formula & system & theory & net spin moment (charge 0) [μB] & net spin moment (charge -1) [μB] \\
\hline
ferroelectric orthorhombic HfO2 & In_{Hf} & HSE06 hybrid DFT & 1 & 0 \\